Calculated properties

HSE06 predicts that Th3Sb4 (space group I-43d) has a calculated least direct gap of 0.58 eV, a calculated band gap with spin-orbit coupling of 0.07 eV and a calculated least direct gap with spin-orbit coupling of 0.50 eV.
HSE06 predicts that Li2Tl2US4 (space group C2/m) has a calculated least direct gap of 2.50 eV.
r2SCAN+U predicts that TlMnB2O6 (space group P-1) has a calculated least direct gap of 1.77 eV and a calculated band gap with spin-orbit coupling of 1.61 eV.
HSE06 gives MoOAsF9 (space group P2_1/c) a calculated least direct gap of 5.58 eV and a calculated band gap with spin-orbit coupling of 5.58 eV.
r²SCAN gives RhLa6Ge2S14 (space group P1) a calculated least direct gap of 0.88 eV.
HSE06 gives KCuSbCl6 (space group P1) a calculated least direct gap of 2.42 eV and a calculated band gap with spin-orbit coupling of 2.39 eV.
HSE06 gives YTeBr (space group Pmmn) a calculated least direct gap of 2.13 eV, a calculated band gap with spin-orbit coupling of 1.85 eV and a calculated least direct gap with spin-orbit coupling of 1.98 eV.
GW (G₀W₀@r2SCAN) gives VTl3F6 (space group R-3m) a calculated least direct gap of 4.19 eV, a distance between the two spins' valence tops of 2.77 eV, a distance between the two spins' conduction bottoms of 0.00 eV, a quasiparticle weight at valence top of 0.73 and a quasiparticle weight at conduction bottom of 0.72.
r2SCAN+U+rVV10 predicts that FeCuIBr3 (space group P1) has a calculated least direct gap of 1.06 eV and a calculated band gap with spin-orbit coupling of 0.95 eV.
HSE06 gives PuU2K2Se6 (space group C2/m) a calculated least direct gap of 0.61 eV.
HSE06 predicts that Sn2US4 (space group Pbam) has a calculated least direct gap of 1.66 eV.
HSE06 gives SmSrCsBr6 (space group P-31c) (remark: 4f levels left out) a calculated least direct gap of 5.81 eV.
r2SCAN+U predicts that Mn4Sr3RaO12 (space group P-6m2) has a calculated least direct gap of 2.29 eV and a calculated band gap with spin-orbit coupling of 2.21 eV.
HSE06 gives Ni5Se6O16H2Cl4 (space group C2/c) a calculated least direct gap of 4.33 eV.
r²SCAN gives CuCdPdO4 (space group Imma) a calculated least direct gap of 0.71 eV.
HSE06 predicts that CaCN2 (space group P2_1/c) has a calculated least direct gap of 5.43 eV and a calculated band gap with spin-orbit coupling of 5.41 eV.
HSE06 gives Ag4PoSe (space group Amm2) a calculated least direct gap of 0.14 eV and a calculated band gap with spin-orbit coupling of 0.00 eV.
r2SCAN+rVV10 gives PuTlCl6 (space group R-3) a calculated least direct gap of 0.85 eV and a calculated band gap with spin-orbit coupling of 0.91 eV.
HSE06 predicts that natrochalcite-type Mo2Co2NaO10H3 has a calculated least direct gap of 4.02 eV.
r2SCAN+rVV10 gives Ba5TeSe4 (space group Immm) a calculated least direct gap of 2.17 eV and a calculated band gap with spin-orbit coupling of 1.92 eV.
GW (G₀W₀@r2SCAN) gives BaSc2O4 (space group C2/c) a calculated least direct gap of 6.42 eV, a quasiparticle weight at valence top of 0.77, a quasiparticle weight at conduction bottom of 0.80, a calculated band gap with spin-orbit coupling of 6.41 eV and a calculated least direct gap with spin-orbit coupling of 6.41 eV.
HSE06 gives C18H14BrNO2S (space group P-1) a calculated least direct gap of 3.93 eV and a calculated band gap with spin-orbit coupling of 3.91 eV.
HSE06 predicts that Cs2PoI4 (space group I4/mmm) has a calculated least direct gap of 2.37 eV, a calculated band gap with spin-orbit coupling of 2.45 eV and a calculated least direct gap with spin-orbit coupling of 2.52 eV.
HSE06 gives C4H14N2O6S2Zn (space group C2/c) a calculated least direct gap of 6.26 eV and a calculated band gap with spin-orbit coupling of 6.23 eV.
HSE06 gives Mg(OH)F (space group P212121) a calculated least direct gap of 7.74 eV and a calculated band gap with spin-orbit coupling of 7.70 eV.
HSE06 predicts that GdKP4O12 (space group C2/c) has a calculated least direct gap of 7.44 eV.
HSE06 predicts that Ca2Te2O7 (space group Cm) has a calculated least direct gap of 4.61 eV, a calculated band gap with spin-orbit coupling of 4.36 eV and a calculated least direct gap with spin-orbit coupling of 4.61 eV.
HSE06 gives YPoI (space group Pmmn) a calculated least direct gap of 1.66 eV, a calculated band gap with spin-orbit coupling of 0.98 eV and a calculated least direct gap with spin-orbit coupling of 1.08 eV.
HSE06 predicts that Li4B9S9 (space group P-1) has a calculated least direct gap of 3.68 eV and a calculated band gap with spin-orbit coupling of 3.66 eV.
HSE06 predicts that 2H-FeCuO2 (space group P6_3/mmc) has a calculated least direct gap of 1.97 eV.
HSE06 gives PdAgO2 (space group C2/m) a calculated least direct gap of 1.99 eV and a calculated band gap with spin-orbit coupling of 1.39 eV.
HSE06 gives CeFeCl6 (space group C2/m) a calculated least direct gap of 1.63 eV.